Compound  Space group  Functional  Average volume per atom [A^3/atom]
Ba3EuPa2O9  C2  r2SCAN  17.5
CrPd6Au5  Immm  r2SCAN  15.9
Sc4Rh2Ag  R-3m  r2SCAN  19.4
AuCu3-type MgPd3  -  r2SCAN  15.2